Computed values

At the sX-LDA level, the (100) face of orthorhombic Ba₃GeO [Pnma] (11.3 Å thick layer) shows an ionization potential (IP) of 2.1 eV. At the rVV10 level, Sc substituting for Sn (site 2 of 2) in SnS2 [R-3m] (1 in 12) (remark: doubtful: the moment doesn't fit the electron count, so bands are partly filled on this k-mesh) shows a M_tot per cell of 0.522 Bohr magnetons and a largest on-site spin moment of 0.055 Bohr magnetons.